Computed values

PBEsol run on VWMoGe6 [Fmm2], (100) surface, 9.3 Å film finished: vacuum work function = 4.37 eV
r²SCAN+D3(BJ)-ATM run on CaMg3Cu3 [P63/m], (0001) surface, 6.3 Å film finished: vacuum work function = 3.63 eV
PBEsol run on MgSc₄PtCu₂ [No. 166], (101̄0) face, 4.0 Å thick layer finished: vacuum work function = 3.28 eV
r2SCAN run on La₂PdAgGe₂ [No. 187], (112̄0) face, 11.0 Å thick layer finished: vacuum work function = 3.85 eV